orthorhombic NaSnBr₃ (sodium tin bromide) (space group Cmc2₁), sheet, 1 layer
functional: rVV10
EA: 4.27 eV

AlP (space group P42/mnm), (001) surface, 15.6 Å film
functional: PBEsol+D3(BJ)
EA: 4.04 eV

monoclinic Mo₂S₂SeTe (space group Cm), sheet, 1 layer
functional: r2SCAN+D3(BJ)
remark: doubtful
EA: 4.39 eV

trigonal SrH₂S₂ (space group P-3m1), sheet, 1 layer
functional: r2SCAN+D4
EA: 0.95 eV